First-principles data

We ran r2SCAN molecular dynamics on one impact of a neutral 50 eV Ar atom on Mo(110) with 0.5 ML O in threefold hollows, (2×1) (normally incident, offset 0.1 Å from the centre of the widest interatomic gap at the top, straight-line path 1.57 Å from one Mo 0.1 Å below the top and 1.60 Å from a second Mo 0.1 Å below the top, Ts = 0 K, depth positive into the host from its highest atom, negative above) (remark: one trajectory, not a mean) and found that its depth of the projectile at t = 132 fs is -3.81 Å.

We ran r2SCAN molecular dynamics on one impact of a neutral 50 eV Ar atom on dimerized Si₀.₅Ge₀.₅(100) (2×1) with one Cl adsorbed on every dimer atom (0° incidence, line of flight 1.58 Å from Cl located 1.9 Å above the top and 1.82 Å from Si located 2.5 Å under the top, surface temperature 0 K, at the frame of greatest force on the projectile) (remark: the slab is thin for this impact; one trajectory, not a mean) and found that its signed depth of the projectile from the uppermost host atom (positive downward) is 2.83 Å.

We ran r2SCAN molecular dynamics on one impact of a neutral 25 eV Ne atom on Si(100)-(2×1), with one Cl on each dimer atom (incident along the normal, on a line that passes 1.91 Å from Si 1.2 Å below the top and 0.14 Å from Si 2.5 Å below the top, slab at 0 K, depths below the host's highest atom, negative above it) (remark: the slab is thin for this impact; one trajectory, not a mean) and found that its depth of the projectile at t = 351.2 fs is -4.02 Å.